First-principles data

[DFT-LDA] Bi2CuAgS2Te2 (space group C2, #5): E_f = -0.10 eV per atom